Computed values

| crystal | system | functional | remark | result |
|---|---|---|---|---|
| amorphous SiO2 surface with an OH density of 4.1 nm⁻² | reaction O-H* + HfCl4 → O-HfCl3* + HCl at a full inhibitor layer of butyltrihydroxysilane (bound by Si(nBu)(OH)3 + H* → SiC4H11O2* + H2O; 2.8 per nm²), less one molecule per cell,, supercell area of 1.45 nm² | r2SCAN+rVV10 | not checked against measurements; one patch of a glass that a learned potential made; the slab has a lower form; the top may be a constrained point on the way into the layer | ETS − E(separated reactants) -1.08 eV; activation barrier from the adsorbed state 0.59 eV; ΔETS, inhibited minus uninhibited surface, each at its best site -0.35 eV |
| hydroxylated monoclinic ZrO2(-111), with 4.5 bridging OH per nm² | reaction O-H* + Ru(EtCp)2 → O-Ru(EtCp)* + EtCpH (Ru(EtCp)2 = bis(ethylcyclopentadienyl)ruthenium) at a full inhibitor layer of bis(dimethylamino)dimethylsilane (bound by SiMe2(NMe2)2 + H* → SiC4H12N* + C2H7N; 2.3 per nm²), 1.33 nm² cell | r2SCAN+rVV10 | not checked against measurements; from a constrained structure, not a true saddle; the reference layer relaxed to a lower form | ETS − E(separated reactants) 6.13 eV; activation barrier from the adsorbed state 6.71 eV; ΔETS, inhibited minus uninhibited surface, each at its best site 5.34 eV |
| bare Ru(0001) surface | reaction Ru(tmm)(CO)3 → Ru(tmm)(CO)2* + CO* (Ru(tmm)(CO)3 = tricarbonyl(trimethylenemethane)ruthenium) at a full inhibitor layer of benzaldehyde (bound by benzaldehyde → C7H5O* + ½ H2; 2.5 per nm²), supercell area of 1.57 nm² | rev-vdW-DF2//r2SCAN+rVV10 | not checked against measurements; from a constrained structure, not a true saddle; other bonds change too; the inhibitors move aside, over an unknown barrier; the top may be a constrained point on the way into the layer | ETS − E(separated reactants) 2.04 eV; ΔETS, inhibited minus uninhibited surface, each at its best site 5.38 eV |
| bare Cu(111) surface | reaction [C5HF6O2]* + Ru(EtCp)2 → EtCp* + [C5HF6O2]Ru(EtCp)* (Ru(EtCp)2 = bis(ethylcyclopentadienyl)ruthenium) at a full inhibitor layer of hexafluoroacetylacetone (enol) (bound by Hhfac → C5HO2F6* + ½ H2; 2.7 per nm²), supercell area of 1.48 nm² | rev-vdW-DF2//r2SCAN+rVV10 | not checked against measurements; from a constrained structure, not a true saddle | ETS − E(separated reactants) 3.49 eV; activation barrier from the adsorbed state 3.93 eV |
| amorphous Ta2O5 with 4.7 OH per nm² | reaction O-[C3H9Si]* + Hf(NMe2)4 → O-Hf(NMe2)3* + [C3H9Si]NMe2 (Hf(NMe2)4 = tetrakis(dimethylamido)hafnium) at a full inhibitor layer of (dimethylamino)trimethylsilane (bound by SiMe3(NMe2) + H* → SiC3H9* + C2H7N; 3.9 per nm²), 1.27 nm² cell | ωB97M-V//r2SCAN+rVV10 | not checked against measurements; from a constrained structure, not a true saddle; one patch of a glass that a learned potential made; the slab has a lower form | ETS − E(separated reactants) 2.10 eV; activation barrier from the adsorbed state 2.91 eV |
| a-Al2O3 | reaction Al-O + NH3 → Al-NH2 + H-O of one molecule with one Al-O bond, for one representative 1.82 Å Al–O bond, attacked Al coordinated by 5 O, leaving O by 3 Al, at 118° and 132° to the breaking bond | PBE0-D3(BJ) on r2SCAN+rVV10 geometries | barely checked against measurements; a learned potential made the glass; other bonds change too; probably about 0.2 eV too low, to judge by coupled cluster on molecules; the search is unsure in glasses with a metal; the attacked bond doesn't fully break | transition-state energy relative to the gas-phase molecule and pristine glass 2.32 eV |
| amorphous Si3N4 with 4.3 NH2 and 4.3 NH per nm², carrying the product of N-H* + Mo(NtBu)2(NMe2)2 → N-Mo(NtBu)2(NMe2)* + HNMe2 | reaction Mo(NtBu)2(NMe2)* + H2 → MoH(NtBu)2* + HNMe2, supercell area of 2.33 nm² | rev-vdW-DF2//r2SCAN+rVV10 | not checked against measurements; its edge-sharing tetrahedra may be unusually reactive; one patch of a glass that a learned potential made; the reference surface relaxed to a lower form; the slab has a lower form | ETS − E(separated reactants) 1.32 eV; reaction energy to the adsorbed products, relative to the separated reactants 0.33 eV; reaction energy from the separated reactants to the separated products 0.77 eV; energy of desorption of the volatile product 0.44 eV |
| amorphous HfO2 with 6.7 OH per nm² | reaction O-H* + Hf(NMe2)4 → O-Hf(NMe2)3* + HNMe2 (Hf(NMe2)4 = tetrakis(dimethylamido)hafnium) at a full inhibitor layer of pivalic acid (bound by tBuCOOH + OH* → C5H9O2* + H2O; 3.3 per nm²), less one molecule per cell,, 1.19 nm² cell | ωB97M-V//r2SCAN+rVV10 | not checked against measurements; one patch of a glass that a learned potential made | ETS − E(separated reactants) -0.34 eV; activation barrier from the adsorbed state 0.84 eV; ΔETS, inhibited minus uninhibited surface, each at its best site 1.79 eV; reaction energy to the adsorbed products, relative to the separated reactants -0.98 eV; reaction energy from the separated reactants to the separated products -1.10 eV |
| clean TiSi2(001) with the C54 structure | reaction Ru(dmpd)2 → C14H21Ru* + H* (by C-H scission; Ru(dmpd)2 = bis(2,4-dimethylpentadienyl)ruthenium), supercell area of 1.57 nm² | RPBE//r2SCAN+rVV10 | r2SCAN+rVV10 missed its lab check on barriers; a higher saddle may lie on the way; other bonds change too; the slab has a lower form | ETS − E(separated reactants) 0.22 eV |
| bare W(110) surface | reaction MoCl5 → MoCl4* + Cl* at a full inhibitor layer of bis(dimethylamino)dimethylsilane (bound by SiMe2(NMe2)2 → SiC4H12N* + C2H6N*; 1.3 per nm²), less one molecule per cell,, supercell area of 1.48 nm² | optB88-vdW//r2SCAN+rVV10 | not checked against measurements | ETS − E(separated reactants) -5.58 eV; activation barrier from the adsorbed state 0.40 eV; ΔETS, inhibited minus uninhibited surface, each at its best site 0.41 eV; reaction energy to the adsorbed products, relative to the separated reactants -5.88 eV |
| amorphous TiSi2O6 | reaction Ti-O + H2O → Ti-OH + H-O of one molecule with one Ti-O bond, at one 1.8 Å bond picked as typical, with the attacked Ti bonded to 5 O, and the leaving O to 1 Si and 1 Ti at an angle of 123° to the bond | r2SCAN+rVV10 | barely checked against measurements; a learned potential made the glass; probably about 0.2 eV too low, to judge by coupled cluster on molecules; the search is unsure in glasses with a metal; the attacked bond doesn't fully break; a higher saddle may lie on the way | transition-state energy relative to the gas-phase molecule and pristine glass 0.46 eV |
| amorphous Si2N2O | reaction Si-O + HBr → Si-Br + H-O of one molecule with one Si-O bond, lowest found in a search over such bonds | r2SCAN+rVV10 | barely checked against measurements; a learned potential made the glass; probably about 0.2 eV too low, to judge by coupled cluster on molecules; the attacked bond doesn't fully break | transition-state energy relative to the gas-phase molecule and pristine glass 0.47 eV |
| bare Mo(110) surface | reaction Mo(PhEt)2 → C16H19Mo* + H* (by C-H scission; Mo(PhEt)2 = bis(ethylbenzene)molybdenum) at a full inhibitor layer of trimethoxy(propyl)silane (bound by Si(nPr)(OMe)3 → SiC5H13O2* + CH2O* + ½ H2; 2.0 per nm²), supercell area of 1.54 nm² | r2SCAN+rVV10 | not checked against measurements; an unconfirmed saddle | ETS − E(separated reactants) 0.42 eV; activation barrier from the adsorbed state 1.27 eV; ΔETS, inhibited minus uninhibited surface, each at its best site 3.95 eV |
| porous OSG (SiCOH) with CH3/Si = 2/3 (Si27C18O45H54 cell) | reaction Si-CH3 + HF → Si-F + CH4 of one molecule with one Si-CH3 bond, at one 1.84 Å bond picked for a low transition state, with the attacked Si bonded to O at 1.62, O at 1.62, O at 1.63 and C at 1.84 Å, and the leaving C to H at 1.09, H at 1.09, H at 1.10 and Si at 1.84 Å at angles of 110°, 111° and 111° to the bond | PBE0-D3(BJ) on r2SCAN+rVV10 geometries | barely checked against measurements; the glass is a bond-switching model; probably about 0.2 eV too low, to judge by coupled cluster on molecules | transition-state energy relative to the gas-phase molecule and pristine glass 1.46 eV; transition-state energy above the molecule's lowest state beside the bond 1.88 eV |
| fluorine-doped silicate glass (SiOF) with 7 at% F (Si36F8O68 supercell) | reaction Si-F + H2 → Si-H + HF of one molecule with one Si-F bond, one 1.58 Å bond sampled as typical, leaving F initially bonded to 1 Si, attacked Si lying 1.58 Å from its F neighbour and 1.60, 1.61 and 1.61 Å from its three O neighbours | PBE0-D3(BJ) on r2SCAN+rVV10 geometries | barely checked against measurements; the glass is a bond-switching model; probably about 0.2 eV too low, to judge by coupled cluster on molecules | transition-state energy relative to the gas-phase molecule and pristine glass 2.55 eV; transition-state energy above the molecule's lowest state beside the bond 2.67 eV |
| Si22C22O33H66 model of organosilicate glass (SiCOH) with a methyl-to-silicon ratio of 1 | reaction Si-O + HCl → Si-Cl + H-O of one molecule with one Si-O bond, for one representative 1.63 Å Si–O bond, attacked Si coordinated by 3 O and 1 C, leaving O by 2 Si, Si–O–Si angle 145° | r2SCAN on r2SCAN+rVV10 geometries | barely checked against measurements; the glass is a bond-switching model; probably about 0.2 eV too low, to judge by coupled cluster on molecules | transition-state energy relative to the gas-phase molecule and pristine glass 1.52 eV; transition-state energy above the molecule's lowest state beside the bond 1.80 eV |
| a-Y2Si2O7 | reaction Si-O + H2O → Si-OH + H-O of one molecule with one Si-O bond, breaking one 1.7 Å bond picked to give a low-energy product, where the target Si has 4 bonds to O and the outgoing O has 2 to Si and 1 to Y, the breaking one meeting the others at 128° and 139° | r2SCAN+rVV10 | barely checked against measurements; a learned potential made the glass; other bonds change too; probably about 0.2 eV too low, to judge by coupled cluster on molecules; the search is unsure in glasses with a metal; the highest of 3 saddles; the H passes by way of another atom | transition-state energy relative to the gas-phase molecule and pristine glass 1.19 eV |
| a-InGaZnO4 | reaction Zn-O + H2O → Zn-OH + H-O of one molecule with one Zn-O bond, minimum encountered when sampling such bonds | r2SCAN+rVV10 | barely checked against measurements; a learned potential made the glass; probably about 0.2 eV too low, to judge by coupled cluster on molecules; the search is unsure in glasses with a metal; the molecule may have easier ways to react; the attacked bond doesn't fully break | transition-state energy relative to the gas-phase molecule and pristine glass -0.14 eV |
| amorphous CaMgSi2O6 | reaction Ca-O + H2O → Ca-OH + H-O of one molecule with one Ca-O bond, at one 2.24 Å bond picked for a low transition state, with the attacked Ca bonded to 5 O, and the leaving O to 1 Si, 1 Mg and 1 Ca at angles of 99° and 107° to the bond | rev-vdW-DF2 on r2SCAN+rVV10 geometries | barely checked against measurements; a learned potential made the glass; other bonds change too; probably about 0.2 eV too low, to judge by coupled cluster on molecules; the search is unsure in glasses with a metal; the attacked bond doesn't fully break | transition-state energy relative to the gas-phase molecule and pristine glass -0.33 eV; transition-state energy above the molecule's lowest state beside the bond 0.24 eV |
| OH/H-terminated Si(100)-(2×1) (one of each per dimer, all OH on the same side of the dimer row) | reaction Si-H* + Ru(EtCp)2 → Si-Ru(EtCp)* + EtCpH (Ru(EtCp)2 = bis(ethylcyclopentadienyl)ruthenium) at a full inhibitor layer of (dimethylamino)trimethylsilane (bound by SiMe3(NMe2) + H* → SiC3H9* + C2H7N; 3.4 per nm²), supercell area of 1.18 nm² | ωB97M-V//r2SCAN+rVV10 | not checked against measurements; from a constrained structure, not a true saddle | ETS − E(separated reactants) 7.10 eV |
| TiN(100) (clean surface) | reaction MoCl5 → MoCl4* + Cl* at a full inhibitor layer of butyltrihydroxysilane (bound by Si(nBu)(OH)3 → SiC4H11O3* + ½ H2; 5.6 per nm²), supercell area of 1.78 nm² | rev-vdW-DF2//r2SCAN+rVV10 | not checked against measurements; a surface atom is drawn up, over an unknown barrier; from a constrained structure, not a true saddle | ETS − E(separated reactants) 4.87 eV; ΔETS, inhibited minus uninhibited surface, each at its best site 9.70 eV |
| bare NiAl(110) | reaction Hf(NMe2)4 → Hf(NMe2)3* + NMe2* (Hf(NMe2)4 = tetrakis(dimethylamido)hafnium) at a full inhibitor layer of aniline (bound by aniline → C6H6N* + ½ H2; 4.3 per nm²), less one molecule per cell,, 0.92 nm² cell | r2SCAN+rVV10 | not checked against measurements; a structure isn't fully relaxed; a surface atom is drawn up, over an unknown barrier; from a constrained structure, not a true saddle | ETS − E(separated reactants) 1.87 eV; ΔETS, inhibited minus uninhibited surface, each at its best site 3.62 eV |
| amorphous SiBCN with 8% H (modelled as Si28B24N54C8H10) | reaction Si-N + H2 → Si-H + H-N of one molecule with one Si-N bond, at one 1.97 Å bond picked for a low transition state, with the attacked Si bonded to 4 N, and the leaving N to 1 B and 3 Si at angles of 82°, 106° and 126° to the bond | rev-vdW-DF2 on r2SCAN+rVV10 geometries | barely checked against measurements; the glass is a bond-switching model; this glass's gap and easiest reactions may be those of defects; probably about 0.2 eV too low, to judge by coupled cluster on molecules | transition-state energy relative to the gas-phase molecule and pristine glass 0.96 eV; transition-state energy above the molecule's lowest state beside the bond 1.10 eV |
| amorphous TiO2 with 4.1 OH per nm² | reaction [C6H6N]* + Ru(tmm)(CO)3 → [C6H6N]Ru(tmm)(CO)2* + CO (Ru(tmm)(CO)3 = tricarbonyl(trimethylenemethane)ruthenium) at a full inhibitor layer of aniline (bound by aniline + OH* → C6H6N* + H2O; 2.7 per nm²), less one molecule per cell,, 1.46 nm² cell | rev-vdW-DF2//r2SCAN+rVV10 | not checked against measurements; from a constrained structure, not a true saddle; one patch of a glass that a learned potential made | ETS − E(separated reactants) 1.25 eV; activation barrier from the adsorbed state 1.89 eV |
| amorphous Hf2Si2O5N2 | reaction Hf-N + NH3 → Hf-NH2 + H-N of one molecule with one Hf-N bond, at one 2.38 Å bond picked as typical, with the attacked Hf bonded to 4 O and 2 N, and the leaving N to 2 Si and 2 Hf at angles of 94°, 96° and 141° to the bond | rev-vdW-DF2 on r2SCAN+rVV10 geometries | barely checked against measurements; a learned potential made the glass; other bonds change too; probably about 0.2 eV too low, to judge by coupled cluster on molecules; the search is unsure in glasses with a metal; the highest of 2 saddles | transition-state energy relative to the gas-phase molecule and pristine glass 2.19 eV; transition-state energy above the molecule's lowest state beside the bond 2.03 eV |